1. Si2CGe (Pm): PET-MAD-S 1.6 (machine-learned potential) V/N 14.8 Å³ per atom